We ran DFT (r2SCAN) on NbCuSi (P4/nmm) and found that its Re εr at 633 nm wavelength is 5.2 and its ε2 at 633 nm is 22.